Simulation summary

Mn₃TaTi₂ (P4/mmm), (101)-oriented surface, slab thickness = 11.3 Å by DFT-r2SCAN (remark: doubtful) => mean distance to the closest neighbouring atom 2.508 Å, film thickness (nucleus to nucleus) 10.05 Å, shortest interatomic contact 2.432 Å
MnP-type platinum silicide, Pd_{Si}, 1 in every 16 substituted by r2SCAN+SOC => DOS near EF (about ±0.4 eV) 0.214 states/eV per atom
AuPt₃Ca₂Ge₄ (P4̄m2), V_{Ge}[0] (site 2 of 3), vs. pure elements, 30 atoms/cell by DFT (LDA) (remark: doubtful: it includes the strain energy of another functional's geometry) => energy of formation 1.70 eV
Zn₅PdMg₂ (I4/mmm), Cu_{Mg}, 1 in every 8 substituted by MACE-MPA-0 (machine-learned potential) => energy of substitution 0.27 eV
Bi₈Ni₃Y₄ (P4̄m2), Bi_{Ni}[0] (site 3 of 3), vs. pure elements, 30 atoms/cell by r2SCAN+rVV10 (remark: doubtful) => energy of formation 2.28 eV
Pt₄Co₂Fe₃ (C2/m) by MACE-MPA-0 (machine-learned potential) => Hill-averaged shear modulus GH 85.99 GPa, VRH-averaged elastic modulus E 227.0 GPa, Voigt-Reuss-Hill Poisson ratio ν_VRH 0.320, polycrystalline longitudinal elastic wave velocity vl 4.748 km s⁻¹, aggregate shear-wave velocity VS 2.444 km s⁻¹, Debye temperature from elastic wave velocities 340.9 K
NiPtFe₂ (R3̄m), (101̄0)-oriented surface, slab thickness = 4.5 Å by DFT-PBEsol => DOS near EF (about ±0.2 eV) 1.010 states/eV per atom, spin polarization P close to the Fermi level -53.26 %, largest on-site spin moment 2.961 μ_B
Zr3Co3Zn2Hg (Amm2) by DFT-HSE06 (remark: doubtful: the cell isn't fully relaxed) => magnetic moment per atom 0.42 μB/atom
Mo₃CrNb₂ (R3̄m) by DFT-r2SCAN => theoretical bandgap 0.00 eV
Al₂In₂P₃As (Cmm2), Fe_{Al}, 1 in every 8 substituted by rMS-RPBEl => total spin magnetic moment of the cell 5.003 μ_B, largest on-site spin moment 3.544 μ_B
Sr₄AsPClBr (P2/m) by GLLB-SC (remark: doubtful) => harmonic mean of the directional hole effective masses 1.004 m_0
GaIn₄As₂N₃ (C2/m) by SCAN+rVV10 => theoretical bandgap 0.00 eV
RuSrGe₃ (I4mm), (100)-oriented surface, slab thickness = 11.1 Å by DFT-PBEsol => work function φ 3.87 eV
Au3Cu (Pmmn), (100) surface, 11.6 Å film by DFT-HSE06 (remark: doubtful) => DOS near EF (about ±0.2 eV) 0.245 states/eV per atom
W₅Ta₂ (R3̄m), Mo_{W} (next to 4 Ta and 4 W), 1 in every 20 substituted by DFT-r2SCAN => energy of substitution -0.11 eV
magnesium indium selenide (I4̄2m), (101)-oriented surface, slab thickness = 20.7 Å by MACE-MPA-0 (machine-learned potential) => γ_surf 0.37 J m⁻²
Cu2SnS3 (Cmc21) by HSEsol => theoretical bandgap 0.69 eV
Zn₂Fe (I4₁/amd), (001)-oriented surface, slab thickness = 5.4 Å by DFT-r2SCAN => magnetic moment per atom 0.86 μB/atom
CoCaLiH₆ (F4̄3m), (110)-oriented surface, slab thickness = 4.7 Å by vdW-DF-C09 => γ_surf 0.80 J m⁻²
Ni₂CoV₃ (P4/mmm) by DFT-PBEsol => theoretical bandgap 0.00 eV
thortveitite-type indium germanate (C2/m), B_{Ge}, 1 in every 6 substituted by SevenNet-0 (machine-learned potential) => energy of substitution 0.39 eV
ZnBeGe₂As₄ (C2) by DFT-r2SCAN => mass density 5.091 g/cm³, mean distance to the closest neighbouring atom 2.353 Å, lattice parameter along the a axis 7.832 Å, unit-cell parameter b 11.04 Å, cell parameter along the c axis 12.39 Å, conventional-cell β 108.4 deg
Al₂GaBN₄ (I4̄), (100)-oriented surface, slab thickness = 6.3 Å by r2SCAN+D3(BJ)-ATM (remark: doubtful: a missing or small moment may come from starting with too little spin, or none) => γ_surf 5.23 J m⁻²
AlGa₄InP₆ (Pmm2), V_{P}[0] (site 1 of 6), vs. pure elements, 24 atoms/cell by MS0 (remark: doubtful: it includes the strain energy of another functional's geometry) => energy of formation 3.50 eV